Computed values

| formula | symmetry | case | functional | remark | result |
|---|---|---|---|---|---|
| reaction AlH2(PH3)(g) + e⁻ → AlH(PH3)⁺(g) + H⁻(g) + e⁻ | - | - | PBE0-D3(BJ)//ωB97X-D3(BJ) | not checked against measurements | thermochemical threshold E_th(0 K) 8.69 eV |
| H3PO4-mediated hydrolytic B-O cleavage of B(OH)2-OSi(OH)3 (a cluster representing borosilicate glass) in water | - | 3 added explicit waters, c(etchant) = 1 mol/L, along the associative path | PBE0-D3(BJ)/SMD//B3LYP-D4 | this method missed its lab check; in ωB97M-V/SMD it lies below a neighboring minimum, so is no barrier from that side | ΔG(separated reactants → TS2) at 25 °C with 2 H transfers in TS2 45.2 kJ mol⁻¹; Gibbs free energy of TS3 (B-O bond cleavage) relative to the separated reactants at 25 °C 50.5 kJ mol⁻¹ |
| RuCl2(OH)⁻ + Cl dissociation channel of electron attachment to an isolated RuCl3(OH) molecule | - | - | ωB97M-V//ωB97X-D3(BJ) | not checked against measurements | thermochemical threshold E_th(0 K) -0.62 eV |
| non-crystalline SiO2 with free OH at an areal density of 1.4 nm⁻² | - | etch step (*O)2SiF2 + HF(g) + HF(g) → (*O)SiF3 + *OH + HF(g) (HF breaking the Si-O back bond, with a second HF as the proton's relay; once the site has reacted with 1 HF), cleavage of the 1.60 Å bond of the Si initially coordinated by F at 1.58 and 1.58 Å and O at 1.59 and 1.60 Å, cell area 1.45 nm² | RPBE//r2SCAN+rVV10 | not checked against measurements; a better way to the gas may need less; one patch of a glass that a learned potential made; one site of one small amorphous model; the surface is metastable, as it has a lower form | desorption energy of the gas-phase product 0.13 eV |
| lutetium-doped wurtzite Al0.75Sc0.25N (4.17% of cation sites) | - | fully relaxed, single Al34Sc12Lu2N48 SQS | r2SCAN+rVV10 | - | piezoelectrically stiffened longitudinal sound velocity along the c axis 8.73 km s⁻¹ |
| wurtzite AlN | P63mc | Ge on Al's site, charge -1, no free-carrier scattering, 1e20 defects/cm³, averaged over directions | r2SCAN + T-matrix and Boltzmann transport | this method missed its lab check on dopants that give free carriers; the defect's scattering is probably a little low | lattice thermal conductivity at 300 K with defect scattering from force-constant changes only 128 W/m-K |
| tetragonal Al4Ca | I4/mmm, no. 139 | relaxed using the r2SCAN functional | LAK + Boltzmann transport with a constant relaxation time | the same calculation in r2SCAN missed its lab check on Hall coefficients for a constant mean free path; the mean Hall coefficient's sign depends on the scattering that is assumed; so anisotropic that a polycrystal's value can lie far from the mean | normal Hall coefficient at 295 K (low field along a, negative for n-type conduction) 3.02 ×10⁻¹⁰ m³/C; R_H (ordinary, B → 0, B ∥ c, T = 295 K, negative if electron-like) 0.966 ×10⁻¹⁰ m³/C; low-field ordinary Hall constant at 295 K, averaged over field directions (positive if hole-like) 2.33 ×10⁻¹⁰ m³/C |
| yttrium-doped wurtzite GaN (16.7% of cation sites) | - | (0001) film, +3% epitaxial strain, one Ga40Y8N48 SQS supercell, single-domain state | LDA | the same calculation in r2SCAN+rVV10 missed its lab check | effective d33 of a film clamped by its substrate, along the film normal 8.04 pm/V |
| beta-Ga2O3 | C2/m | Zn on Ga's site, charge 0, spin 1/2, on the Ga site with 4 O at a mean 1.84 Å, about Cs symmetry, nucleus: Ga with 6 O at 1.93 to 2.14 Å, 4.7 Å from the atom with the most spin, mean of 2 alike | r2SCAN on HSE06 geometries | - | nuclear quadrupole coupling constant (NQCC) of gallium-69 12.5 MHz; local spin population from Voronoi analysis 0.000 electrons |
| tetragonal CuAl2 | I4/mcm, no. 140 | tungsten diffusing by the vacancy mechanism, replacing aluminum, with an aluminum-site vacancy as its partner | RPBE on r2SCAN geometries | not checked against measurements; activation energies built on it missed their lab check | migration energy in the (110) plane 1.12 eV; upper-bound activation energy for migration in three dimensions 2.63 eV; maximum saddle-point energy of the dopant-moving jumps, with the lowest dopant–vacancy pair as zero 1.12 eV |
| gas-phase reaction MoO2Br2 + cyclo[NHSiH2NHSiH2] → MoO2(cyclo[NSiH2NHSiH2])Br + HBr | - | second reactant: a molecular model of a silazane ring of two Si; surface modeled: silicon nitride | transition-state theory with Eckart tunneling on PBE0-D3(BJ)//ωB97X-D3(BJ) | not checked against measurements; a structure keeps a stray imaginary mode | common logarithm of the high-pressure limiting rate coefficient in cm³ molecule⁻¹ s⁻¹ at 100 °C -20.3; common logarithm of the high-pressure limiting rate coefficient in cm³ molecule⁻¹ s⁻¹ at 200 °C -19.2; common logarithm of the high-pressure limiting rate coefficient in cm³ molecule⁻¹ s⁻¹ at 300 °C -18.5; common logarithm of the high-pressure limiting rate coefficient in cm³ molecule⁻¹ s⁻¹ at 400 °C -17.9 |
| amorphous oxide with a metal composition of In:Ga:Zn = 3:1:1 | - | O atom (bonded to 2 In and 1 Zn; to 2 In and 2 Zn without the defect; 3.21 Å from the defect) at interstitial H (charge -1; as a hydroxyl; nearest metals In at 2.5 Å, Zn at 2.7 Å, In at 2.7 Å, In at 2.8 Å and Zn at 3.1 Å) | r2SCAN | not checked against measurements; a learned potential made the glass; it may ionize in a larger cell; metals trap two of the electrons, and in HSE06 such forms are almost never as stable as charge +1; without the cell's charged background, about 0.2 eV higher per unit of positive charge; with the core hole its sign may differ | O 1s binding energy shift without final-state effects, relative to the O average in the defect-free film -0.59 eV; initial-state O 1s core-level binding energy shift relative to the same atom in the defect-free structure -0.90 eV |
| pristine (-111) facet of m-ZrO2 | - | Hf atom (bonded to 4 N, and to 2 O of the surface) of intact adsorbed Hf(NEtMe)4, at a coverage of 0.75/nm² | PBEsol ΔSCF on r2SCAN+rVV10 geometries | its lab check passed, but had no case like this; its calibration, in a metal, may not carry over; less sure for a transition metal in a compound | Hf 4f7/2 core-electron binding energy (CEBE) from the adsorbate-free substrate's vacuum level on a scale anchored to one measured line 20.19 eV |
| diamond cubic Si | - | fluorine-tin pair (F_i–Sn_Si), charge 0, spin 1/2, about Cs symmetry, nucleus: Si with 4 Si at 2.33 to 2.36 Å, 5.42 Å from the atom with the most spin, mean of 2 alike | PBEsol on HSE06 geometries | this charge is never the stable one; probably depends on the cell's size; the isotropic part lacks core polarization | ²⁹Si a_iso -32.4 MHz; ²⁹Si anisotropic HFCC A_aniso (A∥ = A_iso + 2A_aniso) -1.34 MHz |
| low-density non-crystalline InGaZnO4 (mass density 4.75 g/cm³) | - | O atom (bonded to 2 In and 1 Ga; 3.75 Å from the defect) at interstitial H (charge +1; as a hydroxyl; nearest metals In at 2.5 Å, In at 2.5 Å, Zn at 2.6 Å, In at 2.7 Å and In at 2.7 Å) | r2SCAN | such values missed their lab check; a learned potential made the glass | ¹⁷O quadrupole coupling constant (C_Q) 4.85 MHz; EFG asymmetry parameter η 0.34 |
| gas-phase addition pathway from MoOCl3 + NH3 to Mo(NH2)(OH)Cl3 | - | - | PBE0-D3(BJ)//ωB97X-D3(BJ) | not checked against measurements | enthalpy of the doublet transition state relative to the separated reactants at 298 K 86.6 kJ mol⁻¹ |
| N-for-O substitution in amorphous In-Ga oxide with 2 In to every 1 Ga | - | at an O position whose bonds measured 1.87 and 1.89 Å to Ga and 2.41 and 2.47 Å to In before the defect was created | r2SCAN | a learned potential made the glass; not checked against measurements, and a related check on crystals missed; a single hole may be bound too weakly; one site in one model; a lower form of another sort isn't counted | (0/+) donor level below the conduction band 1.18 eV; (-/0) acceptor level below the conduction band 1.12 eV; (0/+) donor level above the valence band 0.20 eV; (-/0) acceptor level above the valence band 0.25 eV |
| SiH on Rh(111) | - | - | rev-vdW-DF2 | - | nearest-neighbour Si_ads–Rh_surf distance 2.30 Å; d_Si–H of the adsorbed species 1.50 Å |
| cubic PdBe5 | F-43m, no. 216 | relaxed using the r2SCAN functional | PBEsol | - | v_F (Fermi-surface average) 4.88 ×10⁵ m/s |
| thermal ALD of IrAl on Al/Ir-terminated IrAl(110) using IrH(PF3)4 and then Al(C2H5)3 | - | doses: 10 Pa for 2 s then 100 Pa for 10 s, with 5 s purges | a mean-field microkinetic model on RPBE//rev-vdW-DF2 (worse than guessing on published processes) | this model missed its lab check; growth from the precursor alone may be false; no growth of IrAl, with solid C favoured; that may be false, as this functional puts deposition too far uphill | net Al growth per cycle at 100 °C 0.00 atoms/nm²; net Ir growth per cycle at 100 °C 0.00 atoms/nm²; net Al growth per cycle at 200 °C 0.00 atoms/nm²; net Ir growth per cycle at 200 °C 0.00 atoms/nm²; net Al growth per cycle at 300 °C 0.00 atoms/nm²; net Ir growth per cycle at 300 °C 0.00 atoms/nm² |
| gas-phase EI fragmentation InH2Cl + e⁻ → [InH2]⁺ + Cl + 2e⁻ | - | - | CCSD(T)//ωB97X-D3(BJ) | not checked against measurements | thermochemical threshold E_th(0 K) 10.87 eV |
| initially bare TiN(100), after replacing 5.6 N per nm² by 2 O each | - | 0.71 nm^2 surface supercell | r2SCAN+rVV10 | a rebuilt layer, which a real surface needn't reach; from a provisional projection | initial mean ICOHP of intact Ti–N backbonds, surface Ti later bonded to 1 added O -3.19 eV; final-state average ICOHP of the unbroken back bonds to N of surface Ti atoms having 1 added O neighbors -3.17 eV |
| acac-release step SiH3OC(CH3)(CHC(CH3)(O))* ⟶ acac* + SiH3* at the Cu(111) surface | - | acac: acetylacetonate | r2SCAN+rVV10//rev-vdW-DF2 | the same calculation in rev-vdW-DF2 missed its lab check; a lower, chelated state may have been missed; it probably has a faster way to split | activation energy from the adsorbed reactant 0.50 eV |
| amorphous In-Ga-Zn oxide (In:Ga:Zn = 3:1:2) | - | O atom (neighbours Ga at 1.78 Å (which has 3 O), Zn at 2.00 Å (4 O), In at 2.11 Å (5 O); 2.96 Å from the defect) at an O vacancy (charge +1; the missing O was bonded to 1 In, 1 Ga and 2 Zn; nearest metals Ga at 1.9 Å, Zn at 2.0 Å, Zn at 2.4 Å, In at 2.6 Å and In at 3.4 Å) | LAK on r2SCAN geometries | not checked against measurements; a learned potential made the glass; this form is never the stable one in HSE06 | isotropic hyperfine interaction constant of the ¹⁷O nucleus -56.0 MHz; smallest-magnitude principal value of the ¹⁷O hyperfine tensor -40.4 MHz; ¹⁷O hyperfine principal value (intermediate in magnitude) -41.3 MHz; ¹⁷O hyperfine principal value (largest in magnitude) -86.5 MHz |